First-principles data

r2SCAN+rVV10 predicts that Ca4IrO6 (12-32) (space group No. 167) has a surface energy of 1.45 J/m2.
r2SCAN+rVV10 predicts that Ba2Sb3 (012) (space group No. 14) (remark: may be polar) has a surface energy of 0.58 J/m2.
r²SCAN gives Gd2Al3 (131) (space group No. 43) a surface energy of 1.28 J/m2.
r²SCAN predicts that ScRuSn (11-21) (space group No. 189) has a surface energy of 1.35 J/m2.
r²SCAN gives the (111) surface of Nb3Ge2 (space group P4/mbm) a surface energy of 1.86 J/m2.
GGA-PBEsol gives the (210) surface of murdochite-type Ni6MnO8 (space group Fm-3m) (remark: may be polar) a surface energy of 1.30 J/m2.
r²SCAN predicts that Zn16Si16Sb31N (001) (space group No. 5) has a surface energy of 0.62 J/m2.
r²SCAN predicts that Zn2FeCr3O8 (0001) (space group No. 166) has a surface energy of 1.66 J/m2.
r2SCAN+U gives Mg4Mn5Te3O18 (110) (space group No. 2) (remark: may be polar) a surface energy of 1.12 J/m2.
r²SCAN gives Fe6SiB2 (112) (space group No. 71) a surface energy of 2.31 J/m2.
r²SCAN predicts that the (10-13) surface of Ni2Si3 (space group P63/mmc) (no spin) has a surface energy of 1.60 J/m2.
GGA-PBEsol gives LaPd2Ga3 (30-31) (space group No. 191) a surface energy of 1.31 J/m2.
DFT-LDA gives FeSi-type PtAl (210) a surface energy of 2.07 J/m2.
r²SCAN gives the (101) surface of Ag2CdSiSeS3 (space group P1) a surface energy of 0.37 J/m2.
r²SCAN gives the (110) surface of Cd2Ge2As3P (space group C2) a surface energy of 0.70 J/m2.
RPBE predicts that Cd2Sn2Sb3As (001) (space group No. 5) has a surface energy of 0.30 J/m2.
r2SCAN+rVV10 predicts that Na3LaO3 (110) (space group No. 221) has a surface energy of 0.84 J/m2.
r2SCAN+rVV10 gives the (150) surface of BaRhAs2 (space group Cmcm) a surface energy of 0.89 J/m2.
r²SCAN predicts that W3Ga2 (211) (space group No. 127) has a surface energy of 1.59 J/m2.
r²SCAN gives BaPdTl (102) (space group No. 57) a surface energy of 0.54 J/m2.
r²SCAN predicts that the (11-2) surface of Be8Sn8BiAs12P3 (space group C2) (remark: may be polar) has a surface energy of 0.83 J/m2.
r²SCAN gives the (10-11) surface of WC-type NbN (space group P-6m2) a surface energy of 3.04 J/m2.
r²SCAN predicts that the (010) surface of Li2In2GeSe6 (space group Cc) has a surface energy of 0.34 J/m2.
r²SCAN gives SrLa2Ta2N6 (101) (space group No. 139) a surface energy of 1.17 J/m2.
r²SCAN gives Sc3Ni2Al4 (21-30) (space group No. 174) (no spin) a surface energy of 1.80 J/m2.
r²SCAN predicts that the (331) surface of Heusler CuAuZn2 (space group Fm-3m) has a surface energy of 1.13 J/m2.
RPBE predicts that CuSiAsTe (01-12) (space group No. 160) has a surface energy of 0.16 J/m2.
r²SCAN predicts that La2Al7 (20-1) (space group No. 12) has a surface energy of 0.93 J/m2.
r²SCAN predicts that Cd2PbAs4 (102) (space group No. 62) has a surface energy of 0.43 J/m2.
r²SCAN gives CdIn2Se2S2 (110) (space group No. 216) (remark: may be polar) a surface energy of 0.48 J/m2.
r²SCAN gives Sc4As3S (201) (space group No. 65) a surface energy of 0.68 J/m2.
r²SCAN predicts that the (110) surface plane of barium metavanadate (BaV2O6) (space group No. 21) (remark: perhaps lowered by a distortion) has a surface energy of 0.61 J/m2.